Computed values

manganese iron nickel boride MnFeNi2B4 [Pmm2] by r2SCAN meta-GGA => largest atomic moment 2.36 μB, magnetisation 0.81 T, size of the spin polarisation at Fermi level 20 %, lead of parallel spins over the best other order 10.2 meV per magnetic atom
ordered Sr0.5Ca0.5NiH3 [Amm2] by r2SCAN meta-GGA => largest atomic moment 0.35 μB, magnetisation 0.00 T
GeTc2O6 [P-31m] by r2SCAN meta-GGA => largest atomic moment 1.06 μB, magnetisation 0.00 T, lead of parallel spins over the best other order -57 meV per magnetic atom
Fe3Ge2O8 [Pnnm] by r2SCAN+U => largest atomic moment 3.99 μB, magnetisation 0.00 T, lead of parallel spins over the best other order -68 meV per magnetic atom